compound; space group; method; result
orthorhombic Y4Au3Al; Pmm2, No. 25; r²SCAN; "second-order elastic constant C11 95.8 GPa; second-order elastic constant C12 65.0 GPa; second-order elastic constant C13 59.5 GPa; second-order elastic constant C22 122 GPa; second-order elastic constant C23 72.5 GPa; second-order elastic constant C33 133 GPa"
spinel Lu2CdSe4; -; r2SCAN+rVV10; "second-order elastic constant C11 79.7 GPa; second-order elastic constant C12 55.1 GPa; second-order elastic constant C44 28.5 GPa"
triclinic YTa3O9; P1, No. 1; r²SCAN; "second-order elastic constant C11 229 GPa; second-order elastic constant C12 133 GPa; second-order elastic constant C13 93.9 GPa; second-order elastic constant C22 284 GPa; second-order elastic constant C23 85.2 GPa; second-order elastic constant C33 376 GPa"
monoclinic copper germanium sulphide; -; r²SCAN; "second-order elastic constant C44 30.7 GPa; second-order elastic constant C55 31.5 GPa; second-order elastic constant C66 42.5 GPa; second-order elastic constant C15 13.4 GPa; second-order elastic constant C25 -13.5 GPa; second-order elastic constant C35 0.8 GPa"
orthorhombic ZrCrB2; Amm2, No. 38; r²SCAN; "second-order elastic constant C44 161 GPa; second-order elastic constant C55 161 GPa; second-order elastic constant C66 192 GPa"
monoclinic SrLaAgSe3; P21/m, No. 11; r2SCAN+rVV10; second-order elastic constant C46 -0.5 GPa
Ho2NiSn6; Cmmm; r²SCAN; "second-order elastic constant C11 141 GPa; second-order elastic constant C12 37.2 GPa; second-order elastic constant C13 59.7 GPa; second-order elastic constant C22 112 GPa; second-order elastic constant C23 37.1 GPa; second-order elastic constant C33 125 GPa"
NbNiAl2; P4/mmm; r²SCAN; "second-order elastic constant C11 277 GPa; second-order elastic constant C12 93.4 GPa; second-order elastic constant C13 130 GPa; second-order elastic constant C33 219 GPa; second-order elastic constant C44 124 GPa; second-order elastic constant C66 64.6 GPa"
monoclinic BiZnVO5; P21/c, No. 14; r²SCAN; second-order elastic constant C46 3.2 GPa
monoclinic C10H20O2; P21, No. 4; r2SCAN+rVV10; "second-order elastic constant C44 6.3 GPa; second-order elastic constant C55 3.5 GPa; second-order elastic constant C66 8.1 GPa; second-order elastic constant C15 -0.2 GPa; second-order elastic constant C25 1.1 GPa; second-order elastic constant C35 0.9 GPa"
Ca2CuAl; Amm2; r²SCAN; "second-order elastic constant C11 59.0 GPa; second-order elastic constant C12 30.9 GPa; second-order elastic constant C13 24.7 GPa; second-order elastic constant C22 38.0 GPa; second-order elastic constant C23 34.4 GPa; second-order elastic constant C33 55.7 GPa"
tetragonal PdAl4Si; I41/amd, No. 141; r²SCAN; "second-order elastic constant C11 134 GPa; second-order elastic constant C12 87.7 GPa; second-order elastic constant C13 80.0 GPa; second-order elastic constant C33 155 GPa; second-order elastic constant C44 65.0 GPa; second-order elastic constant C66 67.4 GPa"
tetragonal CaMg30MnO32; P4/mmm, No. 123; r2SCAN+U; "second-order elastic constant C11 302 GPa; second-order elastic constant C12 94.8 GPa; second-order elastic constant C13 94.8 GPa; second-order elastic constant C33 302 GPa; second-order elastic constant C44 147 GPa; second-order elastic constant C66 147 GPa"
trigonal Sr9Sn3N2; P-3m1, No. 164; r²SCAN; "second-order elastic constant C11 71.0 GPa; second-order elastic constant C12 18.9 GPa; second-order elastic constant C13 14.0 GPa; second-order elastic constant C33 74.8 GPa; second-order elastic constant C44 21.0 GPa; second-order elastic constant C14 -5.6 GPa"
monoclinic BaCuCrTe3; P21/m, No. 11; r2SCAN+rVV10; "second-order elastic constant C11 44.8 GPa; second-order elastic constant C12 29.7 GPa; second-order elastic constant C13 32.8 GPa; second-order elastic constant C22 96.9 GPa; second-order elastic constant C23 22.5 GPa; second-order elastic constant C33 84.7 GPa"
hexagonal La5Bi3; P63/mcm, No. 193; r2SCAN+rVV10; "second-order elastic constant C11 101 GPa; second-order elastic constant C12 46.4 GPa; second-order elastic constant C13 27.2 GPa; second-order elastic constant C33 90.3 GPa; second-order elastic constant C44 26.2 GPa"
monoclinic SrZrSiO5; C2/c, No. 15; r²SCAN; second-order elastic constant C46 22.3 GPa
orthorhombic cadmium germanium nitride; Pna21, No. 33; r²SCAN; "second-order elastic constant C44 76.8 GPa; second-order elastic constant C55 57.9 GPa; second-order elastic constant C66 83.9 GPa"
tetragonal MnAu4; I4/m, No. 87; r²SCAN; "second-order elastic constant C11 176 GPa; second-order elastic constant C12 117 GPa; second-order elastic constant C13 131 GPa; second-order elastic constant C33 165 GPa; second-order elastic constant C44 48.4 GPa; second-order elastic constant C66 29.8 GPa"
orthorhombic BaAgZn2Ga; Imm2, No. 44; r²SCAN; "second-order elastic constant C44 21.5 GPa; second-order elastic constant C55 23.3 GPa; second-order elastic constant C66 9.3 GPa"
monoclinic KTbGeS4; P21, No. 4; r2SCAN+rVV10; second-order elastic constant C46 0.4 GPa
trigonal zinc(II) sulfide; P3m1, No. 156; r²SCAN; "second-order elastic constant C11 133 GPa; second-order elastic constant C12 56.7 GPa; second-order elastic constant C13 45.1 GPa; second-order elastic constant C33 147 GPa; second-order elastic constant C44 30.7 GPa; second-order elastic constant C14 -9.9 GPa"
hexagonal potassium enneahydridorhenate; P-62m, No. 189; r²SCAN; "second-order elastic constant C11 33.3 GPa; second-order elastic constant C12 15.7 GPa; second-order elastic constant C13 12.0 GPa; second-order elastic constant C33 30.4 GPa; second-order elastic constant C44 9.9 GPa"
monoclinic Sr2LaYSe4; P2/m, No. 10; r2SCAN+rVV10; "second-order elastic constant C44 54.3 GPa; second-order elastic constant C55 53.9 GPa; second-order elastic constant C66 39.5 GPa; second-order elastic constant C15 -22.0 GPa; second-order elastic constant C25 22.3 GPa; second-order elastic constant C35 0.0 GPa"